Calculated properties

formula & space group & system & theory & remark & result \\
\hline
clean NiAl(110) & - & ordered monolayer of the alcohol C8H18O (R-OH → RO* + ½ H2, R = octyl), 3.46 molecules per nm², 2 per cell & rev-vdW-DF2 & not checked against measurements & reaction energy per molecule relative to the uncoated surface and gas-phase molecules (negative = favorable) -1.49 eV; area-normalized reaction energy with respect to the uncoated substrate and the vapor (negative values favorable) -5.2 eV/nm²; φ (uncoated substrate) 4.89 eV \\
HfB$_2$ (hafnium diboride) & P6/mmm, no. 191 & vacancy-mediated tin diffusion, on Hf's site, paired with a vacancy of Hf, rich limits set by the pure elements or spontaneous vacancies, ignoring other compounds & PBEsol on r2SCAN geometries & the same calculation in r2SCAN missed its lab check; may not be converged with the cell's size; an upper bound; diffusion in real samples may be far faster & diffusion activation energy at the equilibrium vacancy concentration under Hf-rich conditions 10.33 eV; diffusion activation energy at the equilibrium vacancy concentration under B-rich conditions 7.10 eV \\
N interstitial at the asymmetric Σ75 (3 -4 0)/(2 -11 10) grain boundary in bcc Mo (52.2°) & - & site ranked 104 of 147 from the most stable by a learned potential, 0.67 solute atoms per nm² & PBEsol + Landauer transport & the same calculation in r2SCAN missed its lab check on pure metals' clean boundaries & Δγ$_{GB}$ (specific resistance change from the clean GB) 0.054 fΩ m²; Sharvin-corrected specific resistance 0.960 fΩ m²; R̄ (incident from (3 -4 0) grain) 54.2 %; R̄ (incident from (2 -11 10) grain) 53.5 %; Landauer conductance per unit area 0.5609 ×10¹⁵ S/m² \\
hydroxylated monoclinic HfO2(001), with 7.6 bridging OH per nm², then modified (OH replaced by F: 0.9 per nm²) & - & recoil ejection of F from the surface, kick along the outward normal to the F atom, which has 2 F-Hf bonds to the surface and lies 0.60 Å below the highest atom, 1.06 nm² cell at 0 K & r²SCAN & not checked against measurements & single-point removal energy of neutral F with no geometry optimization 7.32 eV \\
wurtzite aluminum nitride & P6$_3$mc, no. 186 & silicon substituting for aluminum complexed with a missing nitrogen atom, charge -3, spin 1/2, about Cs symmetry, nucleus: Al with 3 N at 1.91 to 1.93 Å and 1 Si at 2.33 Å, 2.33 Å from the atom with the most spin, mean of 2 alike & PBEsol on HSE06 geometries & the isotropic part lacks core polarization & isotropic hyperfine parameter a for ²⁷Al 88.8 MHz; ²⁷Al anisotropic hyperfine constant b (A∥ = a + 2b) 8.04 MHz \\
bare Ge(100), with buckled dimers (p(2×2)) & - & C atom (bonded to 3 F and C; one of 2 alike) of intact adsorbed hexafluoroacetylacetone (enol), coverage 0.78 per nm² & r2SCAN on r2SCAN+rVV10 geometries & - & Bader atomic charge q(C) in the electronic ground state 1.82 e; range of initial-state C 1s core-level shifts among like atoms (max − min) 0.15 eV \\
Si (silicon) & Fd-3m, no. 227 & (100) cleavage through a layer of substitutional Sb on Si sites, 1.69 Sb per nm² or 1 per 4 primitive cells of the plane, neutral cell, cut between atomic planes 1.36 Å apart, with Sb in the crystal before cleaving & r²SCAN & - & Bader charge on Sb -0.44 e; shortest Sb-Si interatomic distance 2.559 Å; out-of-plane expansion at the sheet 0.09 Å \\
Zn2SnO4 (P4122) with Ta on 25% of the Sn sites (3.1×10²¹ cm⁻³) & - & periodic array of neutral dopants, at the undoped r2SCAN lattice, no spin-orbit coupling & TASK on r2SCAN geometries & the same calculation in HSE06 missed its lab check; dopant states pin the Fermi level, so the carrier count is an estimate & computed dopant-induced band-gap change ΔE$_g$ between host-derived band edges 0.242 eV \\
GaN(0001) with an overlayer of Al$_2$O$_3$ & - & Ga atom (bonded to 1 H at 1.65 Å and 3 N at 1.93 to 1.95 Å; bonded to the added H; 0.9 Å into the GaN from the interface at the Ga face (0001) of GaN) at an O vacancy with added H (charge +1; 0.7 Å into the amorphous Al2O3 from the interface at the Ga face (0001) of GaN) in a stack & PBEsol ΔSCF on HSE06 geometries & atoms' shifts narrowly missed their lab check; one small model of the interface; the glass has partly ordered & Ga 2p core-level shift relative to the same atom in the defect-free structure 0.39 eV; initial-state contribution to the Ga 2p core-level shift relative to the same atom without the defect 0.67 eV; screening part of the defect-induced Ga 2p core-level shift (same atom, with vs. without the defect) -0.28 eV \\
zero-bias MIM junction of FE Hf$_{0.5}$Zr$_{0.5}$O$_2$(001) (Pca2_1) with Mo(110) on both sides & - & 8 cation planes thick, ordered alloy, bcc Mo strained to fit the film, single domain, polarization counted from cubic fluorite, with Si in place of all the outermost cations at its top interface, polarized away from the top interface & PBEsol on r2SCAN+rVV10 geometries & not checked against measurements & electric field in the film perpendicular to the interfaces (positive in the polarisation direction) -1.5 MV/cm \\
c-indium oxide & - & silver substituting for indium, charge -1, spin 1/2, on the In site with 6 O at a mean 2.19 Å, about C2 symmetry, nucleus: In with 6 O at 2.14 to 2.24 Å, 3.77 Å from the atom with the most spin, mean of 2 alike & HSE & the sign means little, as η is near 1 & NQCC of ¹¹⁵In 84.5 MHz; asymmetry parameter η 0.94 \\
a-Ga-Zn-O (cation ratio Ga:Zn = 2:1) & - & O atom (bonded to 2 Ga and 2 Zn; 2.43 Å from the defect) at an O vacancy with one H 2.5 Å away (charge -1; as H on metal; the missing O was bonded to 2 Ga and 2 Zn; the metals nearest to the vacant site are Zn at 1.6 Å, Ga at 2.1 Å, Ga at 2.2 Å, Zn at 2.4 Å and Ga at 3.6 Å) & LAK on r2SCAN geometries & such values missed their lab check; a learned potential made the glass; metals trap two of the electrons & C_Q (e²qQ/h) of ¹⁷O 1.67 MHz \\
amorphous InGaZnO4 with 6.9 OH per nm² & - & gain peak (mostly the umbrella of CH3 bonded to C) in the infrared difference spectrum (after less before, reacting groups only, field normal to the surface, 20 cm-1 line width) of the step O-H* + ZnEt2 → O-ZnEt* + C2H6, 1.2 nm² cell & r2SCAN+rVV10 & not checked against measurements; one small patch, and a learned potential made the glass; noisy force constants; the product may have lower forms & increase in infrared intensity per cell (equivalent single line of the same height) 2.3 km/mol \\
wurtzite GaN & P63mc & interstitial W, charge +2, spin 1, about Cs symmetry, nucleus: Ga with 4 N at 1.91 to 2.00 Å, 2.86 Å from the atom with the most spin & r2SCAN on HSE06 geometries & the sign means little, as η is near 1 & ⁶⁹Ga quadrupolar coupling constant C$_Q$ -22.9 MHz \\
N$_2$H$_4$(ads) on clean Ta(110) & - & coverage 0.81 per nm², intact & r2SCAN+rVV10 & - & net Bader charge of the adsorbate -0.02 e; adsorbate-induced work function change -1.12 eV \\
4L GaS (stacking sequence AbbA CaaC BccB CbbC, from the bottom) & - & sites lettered from the bottom, anions in capitals & HSE06 on r2SCAN+rVV10 geometries & not checked against measurements & fraction of the CBM probability density in layer 1 from the bottom 10 %; fraction of the CBM probability density in layer 2 from the bottom 27 %; fraction of the CBM probability density in layer 3 from the bottom 43 %; fraction of the CBM probability density in layer 4 from the bottom 20 % \\
alpha-quartz silica & P3$_2$21, no. 154 & nitrogen substituting for oxygen complexed with tin substituting for silicon, in its lowest form at each charge & HSE & the supercell may bias an open shell's anisotropy; not checked against measurements & change in defect formation energy at -1.5% volumetric strain under hydrostatic deformation, charge state 0 49 meV; change in defect formation energy at +1.5% volumetric strain under hydrostatic deformation, charge state 0 -44 meV; E$_{form}$(ε$_{biax}$ = -2%) − E$_{form}$(ε$_{biax}$ = 0), (001) plane, q = 0 124 meV; E$_{form}$(ε$_{biax}$ = +2%) − E$_{form}$(ε$_{biax}$ = 0), (001) plane, q = 0 -107 meV; strain-induced shift in formation energy for the lowest-energy defect orientation, uniaxial stress along [100], -1% strain, q = 0 -3 meV; strain-induced shift in formation energy for the lowest-energy defect orientation, uniaxial stress along [100], +1% strain, q = 0 -51 meV \\
hexagonal La2O3 & P-3m1 & interstitial O, net spin 0 μB at charge 0 and 1 μB at charge -1, in a metastable form at charge 0 & HISS & one charge is never the lowest (negative U) & mass-weighted lattice relaxation ΔQ between the 0 and -1 charge states 6.15 amu^½ Å; max. atomic displacement, 0/-1 0.96 Å \\
[Ni(NH$_3$)$_2$(H$_2$O)$_4$]³⁺(aq) & - & octahedral, doublet & ωB97M-V/SMD//B3LYP-D4 with no outer waters & - & lowest Wiberg bond order of nickel to ammonia nitrogen 0.50; max WBI(Ni-NH3) 0.51; smallest Ni–O(water) Wiberg bond index (WBI) 0.19; highest WBI among the Ni–H2O bonds 0.27 \\
monoclinic zirconia & - & tantalum substituting for zirconium complexed with a missing oxygen atom, charge 0, spin 1/2, on the O site with 4 Zr at a mean 2.21 Å, about C1 symmetry, nucleus: Zr with 6 O at 2.04 to 2.31 Å, 3.32 Å from the atom with the most spin & HSE & hardly checked against measurements for such a metal; the isotropic part is numerically unsure by about 3 MHz; the isotropic part lacks core polarization & ⁹¹Zr principal hyperfine coupling constant of smallest magnitude 5.62 MHz; ⁹¹Zr hyperfine interaction tensor eigenvalue of second-largest magnitude 7.25 MHz; zirconium-91 principal hyperfine coupling (largest in magnitude) 12.9 MHz \\
Ir_Si defect 2.8 Å beneath the Si/Ti-terminated (131) surface of C54 TiSi$_2$ & - & axes a < b < c, Ir relaxes off the site & r2SCAN+rVV10 on rescaled rev-vdW-DF2 geometries & the same calculation in rev-vdW-DF2 missed its lab check on pure metals & substitution energy E$_{sub}$ (Ir on the Si site, elemental solid reference states) 0.30 eV; E$_{seg}$ (vs. equivalent site 4.6 Å deep, negative when this site is preferred) -0.73 eV \\
gaseous TiF(OH)3 & - & name: fluorotrihydroxotitanium & binary-encounter-Bethe (BEB) theory on G0W0 levels//ωB97X-D3(BJ) & not checked against measurements & maximum total ionisation cross section by electron impact 10.7 Å²; position of the maximum in the electron ionisation cross-section 98 eV \\
a-Ga-Zn-O (cation ratio Ga:Zn = 1:5) & - & O atom (neighbours Ga at 1.86 Å (which has 4 O), Zn at 1.99 Å (4 O), Zn at 1.99 Å (2 O), Zn at 2.14 Å (5 O); 3.02 Å from the defect) at an O vacancy holding one H (charge 0; as H on metal; the missing O was bonded to 2 Ga and 1 Zn; nearest metals Ga at 1.7 Å, Zn at 2.0 Å, Ga at 2.9 Å, Zn at 3.0 Å and Zn at 3.3 Å) & r²SCAN & not checked against measurements; a learned potential made the glass; it may ionize in a larger cell; this form is never the stable one in HSE06 & A$_{iso}$(¹⁷O) -68.9 MHz; ¹⁷O hyperfine coupling A$_{xx}$ (smallest-magnitude principal value) -62.9 MHz; oxygen-17 principal hyperfine parameter A of intermediate magnitude -63.1 MHz; largest-magnitude principal value of the ¹⁷O hyperfine tensor -80.8 MHz \\
one excess Fe atom in methyl-terminated silicate glass (SiCOH) having 2 methyl groups per 3 Si atoms & - & Fermi level at mid-gap & r²SCAN & not checked against measurements; the glass is a bond-switching model; a higher charge may be more stable & equilibrium charge state 1 e \\